First-principles data

compound	symmetry	method	remark	N(E) within ~0.4 eV of E_F [states/eV per atom]	spin polarisation near the Fermi level [%]
VTaMoNbO8	#35	WC	doubtful	0.498	60.50